Q: What does PET-OMat-S (machine-learned potential) give for the (100) face of Al5Mn2Sc [I4/mmm] (3.9 Å film)?
A: The surface energy per unit area is 1.5 J m-2.

Task: estimate the DFT (PBEsol) result for the (010) face of ordered Mg0.75Zn0.25O [Cm] (6.6 Å film).
Answer: surface energy per unit area 1.3 J m-2